Simulation summary

r2SCAN+rVV10 predicts that the band of the Si-H stretch of SiH bonded to three Si (2 modes per cell) at the reacting site before the step Si2H5* → SiH* + SiH4(g) (at two bonded surface atoms (Si-Si2H5 and Si-H)) on Si(110) covered with hydrogen except at the reacting site (1.3 nm² cell) (remark: not checked against measurements; this method's intensities are noisy on Si and Ge, and weak ones by twofold or more) has an IR intensity per cell from the dynamic dipole normal to the surface of 13 km/mol.
DFT (PBEsol) gives the band of the Si-O stretch of OH bonded to Si (mixed with the motion of the slab's own bonds; the higher in wavenumber of 2 such; 2 modes per cell) at the reacting site before the step O-H* + O-Hf(C5H5)(NMe2)2* → (O)2Hf(C5H5)(NMe2)* + HNMe2 (earlier: HfCp(NMe2)3 binds at O-H and loses NMe2 as HNMe2) on a-SiO2 (4.1 OH/nm²) (1.5 nm² cell) (remark: not checked against measurements; one small patch, and a learned potential made the glass; rough, from few k-points) an IR intensity per cell summed over both in-plane directions of 180 km/mol.